crystal & symmetry & case & method & change in total magnetic moment of the cell on adding one Br atom [Bohr magnetons] \\
\hline
Hf3N4Zr & P63/mmc & interstitial bromine atom & r²SCAN & 0.00 \\
Ga2N3Ti5 & R-3m & interstitial bromine atom & r²SCAN & 0.00 \\